Ga3PAsSb (space group Imm2), -1.2% uniaxial strain along [001] by PBEsol (remark: doubtful: the gap is so narrow that the bands may be inverted) -> m$_{e}$* 0.03 m_e
ZrWO$_{5}$ (space group #6) by LDA (remark: doubtful) -> m$_{e}$* 0.74 m_e
PbGeO$_{2}$ (space group #129) by LDA -> m$_{e}$* 0.37 m_e
ordered Na$_{0.25}$Li$_{0.75}$H (space group #47), -0.75% biaxial strain parallel to (100) by LDA -> m$_{e}$* 0.35 m_e